DFT results

## Fe9Mn3O16 in P2, No. 3
r2SCAN+U results
enthalpy of formation: -1.77 eV atom⁻¹

## β-Co2As2O7 in C2/m
r2SCAN+U results
remark: the crystal is unstable
O2 release energy: 2.61 eV per molecule

## N2O3Zr3 in Cmcm, No. 63
r²SCAN results
volumetric mass density: 5.06 g cm⁻³
energy relative to competing phases: 7 meV/atom
atomization energy per atom: 7.30 eV atom⁻¹

## As4Co3CuTa in Pm, No. 6
r2SCAN+rVV10 results
magnetic moment per atom: 0.00 μB per atom

## AlC2LiO6 in R-3, No. 148
diffusion Monte Carlo on cohesion (with LDA's fixed nodes, against r2SCAN) results
DMC correction to the cohesive energy: -0.04 eV atom⁻¹

## CaAgCoF6 in P-1
r2SCAN+U results
enthalpy of formation: -2.60 eV atom⁻¹

## Hf2PNS in P21/m
r2SCAN+rVV10 results
volumetric mass density: 8.18 g cm⁻³
energy relative to competing phases: 136 meV/atom
atomization energy per atom: 6.58 eV atom⁻¹
DOS(E_F): 0.12 per eV per atom

## AgAsGa2 in Cmc2_1, No. 36
r2SCAN+rVV10 results
cell volume per atom: 20.2 A^3/atom

## Cd2InNaS4 in R32, No. 155
r2SCAN+rVV10 results
magnetic moment per atom: 0.00 μB per atom

## Mg2Sc2Te5 in C2/m, No. 12
r2SCAN+rVV10 results
cell volume per atom: 28.5 A^3/atom

## CoMnRu6 in Pmm2, No. 25
r²SCAN results
enthalpy of formation: 0.04 eV atom⁻¹

## CuGa2 in Fm-3m, No. 225
r²SCAN results
G-modulus: 35 GPa
Young's modulus of elasticity: 93.2 GPa